Calculated properties

baddeleyite-type hafnia, Os at the Hf position (Os_Hf), charge +1, spin 3/2, about C1 symmetry, nucleus: O with 1 Os at 1.89 Å and 2 Hf at 2.11 to 2.20 Å, 1.89 Å from the atom with the most spin by r²SCAN on HSE06 geometries (remark: in a test radical the isotropic part was over 25% off the all-electron value) => Fermi contact hyperfine coupling a_iso of ¹⁷O -9.48 MHz, axial component of the ¹⁷O hyperfine tensor, (A∥ − A_iso)/2 5.24 MHz